{"formula": "trigonal CaAl2C2", "sg": "P-3m1, trigonal", "case": "p-type carriers", "xc": "HSE06 + SOC", "max. power factor/τ (Seebeck magnitude ≥ 100 μV/K, T = 300 K) [×10¹⁰ W/(m K² s)]": 20}
{"formula": "Ag2CdGeS4", "sg": "Pmn21", "case": "holes", "xc": "HSE06 + SOC", "max. power factor/τ (Seebeck magnitude ≥ 100 μV/K, T = 300 K) [×10¹⁰ W/(m K² s)]": 7.6}
{"formula": "orthorhombic K2PtAs2", "sg": "Cmcm, orthorhombic", "case": "p-type carriers", "xc": "HSE06 + SOC", "peak τ-scaled power factor σS²/τ at 300 K [×10¹⁰ W/(m K² s)]": 29, "peak τ-scaled power factor σS²/τ at 600 K [×10¹⁰ W/(m K² s)]": 44, "peak τ-scaled power factor σS²/τ at 900 K [×10¹⁰ W/(m K² s)]": 51}
{"formula": "triclinic ordered Sb2Se2.25S0.75", "sg": "P-1, triclinic", "case": "electrons as charge carriers", "xc": "HSE06 hybrid DFT", "peak τ-scaled power factor σS²/τ at 300 K [×10¹⁰ W/(m K² s)]": 10, "peak τ-scaled power factor σS²/τ at 600 K [×10¹⁰ W/(m K² s)]": 23, "peak τ-scaled power factor σS²/τ at 900 K [×10¹⁰ W/(m K² s)]": 32}
{"formula": "tetragonal DyCuOSe", "sg": "P4/nmm, tetragonal", "case": "p-type carriers", "xc": "r2SCAN + SOC", "peak τ-scaled power factor σS²/τ at 300 K [×10¹⁰ W/(m K² s)]": 10, "peak τ-scaled power factor σS²/τ at 600 K [×10¹⁰ W/(m K² s)]": 27, "peak τ-scaled power factor σS²/τ at 900 K [×10¹⁰ W/(m K² s)]": 40}
{"formula": "Cu3TaTeSe2S", "sg": "Cm", "case": "holes", "xc": "HSE06 + SOC", "peak τ-scaled power factor σS²/τ at 300 K [×10¹⁰ W/(m K² s)]": 5.7, "peak τ-scaled power factor σS²/τ at 600 K [×10¹⁰ W/(m K² s)]": 19, "peak τ-scaled power factor σS²/τ at 900 K [×10¹⁰ W/(m K² s)]": 34}
{"formula": "Zn4SeS3", "sg": "R3m", "case": "holes", "xc": "HSE06 + SOC", "peak τ-scaled power factor σS²/τ at 300 K [×10¹⁰ W/(m K² s)]": 3.6, "peak τ-scaled power factor σS²/τ at 600 K [×10¹⁰ W/(m K² s)]": 9.6, "peak τ-scaled power factor σS²/τ at 900 K [×10¹⁰ W/(m K² s)]": 17}
{"formula": "TmP5", "sg": "P21/m", "case": "holes", "xc": "HSE06 hybrid DFT", "peak τ-scaled power factor σS²/τ at 300 K [×10¹⁰ W/(m K² s)]": 5.0, "peak τ-scaled power factor σS²/τ at 600 K [×10¹⁰ W/(m K² s)]": 15, "peak τ-scaled power factor σS²/τ at 900 K [×10¹⁰ W/(m K² s)]": 26}